First-principles data

PET-OMat-S (machine-learned potential) gives orthorhombic Hg₂MgCdSTe₃ (Pmm2) a ΔE vs. Pm order of -26.45 meV atom⁻¹.
DFT (LDA) predicts that Ni3PdGeSi3 (Pm) has a calculated density of 7.235 g cm⁻³, an avg. NN distance r_NN of 2.289 Å, a lattice constant a of 5.252 Å, a lattice constant b of 3.357 Å, a c of 5.720 Å and a β (conventional cell) of 90.44 deg.
DFT-PBEsol predicts that tetragonal TaFeSr₂O₆ (P4/mmm) (-0.8% uniaxial strain along [100]) has a mean density of states in a window of roughly ±0.2 eV centred on E_F of 0.261 states/eV per atom, a spin polarization ratio near the Fermi energy of -42.98 % and a largest local spin magnetic moment μ_spin of 3.036 Bohr magnetons.
DFT-PBE gives ScNbO4 (Cmmm) (+1.5% uniaxial strain along [100]) a maximum first-shell Nb–neighbour separation r_max of 2.025 Å and an average lateral strain of -0.203 %.
DFT-PBE predicts that hexagonal Ni₁₂Y₂As₇ (P6̄) (+1% biaxial strain in the (0001) plane) has a mean density of states in a window of roughly ±0.4 eV centred on E_F of 0.616 states/eV per atom, an E(ε) − E(0) of 1.908 meV atom⁻¹ and a half-trace of the in-plane stress tensor (compression negative) of 2.179 GPa.
DFT-PBE gives monoclinic ordered Ge₁.₅Si₁.₅N₄ (Cc) (-1% biaxial strain in the (100) plane) an average electron effective mass of 0.38 m0.
DFT-PBEsol gives B2 CdNd (-1% biaxial strain in the (110) plane) a calculated density of 7.847 g cm⁻³, an avg. NN distance r_NN of 3.262 Å, a minimum first-shell distance around Cd of 3.262 Å, a maximum first-shell Cd–neighbour separation r_max of 3.297 Å and a strain component in the direction normal to (110) of 0.575 %.
DFT-PBEsol gives monoclinic Al₅ScN₆ (C2/m) an average volume per atom of 9 Å^3/atom.